Computed values

GGA-PBEsol gives AgZnAsO4 (I-4) (remark: doubtful) a hole mass (harmonic mean over directions) of 2.186 m_e.
GGA-PBEsol gives Mg6NPAs2 (Fm-3m) a calculated smallest direct gap of 0.760 eV.
r²SCAN gives Na5CuO4 (C2/m) a mean electron effective mass of 1.42 electron masses.
r²SCAN predicts that Sb2S5 (C2/c) (remark: without LO-TO splitting) has a highest zone-center phonon frequency of 358 cm⁻¹.
HSE predicts that Zr6CN5 (R32) (constrained to the Nb6CN5 lattice) has a density of states within about 0.4 eV of the Fermi level of 0.414 states/eV per atom.
HSE predicts that ordered HfTa0.5Nb0.5Ge (Immm) (under +3% shear between [001] and [010]) has a calculated band gap of 0.0 eV.
GGA-PBEsol gives YPt2Al3 (P6/mmm) a formation energy of -1.0 eV per atom.
r²SCAN predicts that ScHfZr3 (Cm) (under biaxial strain of +2.4% in the (001) plane) has a lowest optical phonon at the zone centre (negative if imaginary) of 83.03 cm⁻¹.
r²SCAN gives Al2Ni3As (R-3m) (on the lattice of Mg2Ni3As) (remark: doubtful: the average over energy may be far from the value at the Fermi level itself, and can even change the other way) a density of states within about 0.2 eV of the Fermi level of 0.500 states/eV per atom.
WC predicts that CdZn2Ga (P4/mmm) has a volume of 17 Å³ per atom.
rVV10 predicts that MgSb2F8 (C2/m) has a mean electron effective mass of 1.17 electron masses.
HSE gives Li2NaTa3O9 (P-3m1) a volume of 12 Å³ per atom.
r²SCAN gives B7NP6 (I-4m2) a lattice constant a of 3.132 Å, a lattice constant c of 30.86 Å, a density of 3.021 g/cm³ and a mean distance to the nearest neighbour of 1.906 Å.
r²SCAN+D3(BJ)-ATM gives Ti3Zn (Pm-3n) a volume of 16 Å³ per atom.
MS-PBEl predicts that Ga4SSe3Te2 (R3m) has a density of states within about 0.2 eV of the Fermi level of 0.259 states/eV per atom.
r²SCAN+rVV10 gives In2PbCl6 (R3) a mean electron effective mass of 1.27 electron masses.